Calculated properties

| formula | case | theory | remark | ¹¹⁵In hyperfine A-tensor eigenvalue with the smallest absolute value [MHz] | principal ¹¹⁵In hyperfine coupling constant of intermediate magnitude [MHz] | largest-magnitude principal component of the indium-115 hyperfine interaction [MHz] |
|---|---|---|---|---|---|---|
| bixbyite In2O3 | substitutional molybdenum impurity at the indium site complexed with a fluorine interstitial defect, charge +1, spin 1/2, on the In site with 6 O at a mean 2.19 Å, about C1 symmetry, nucleus: In with 6 O at 2.16 to 2.25 Å, 3.42 Å from the atom with the most spin | HSE06 | the isotropic part lacks core polarization | 141 | 141 | 148 |